First-principles data

Task: estimate the PBEsol result for a (110)-oriented SrTiO₃/SrZrO₃ perovskite superlattice (repeating sequence of 1 then 3 cation planes, unstressed cell) (remark: not checked against measurements).
Answer: energy relative to 0.25 perovskite SrTiO3 + 0.75 perovskite SrZrO3 52.1 meV per formula unit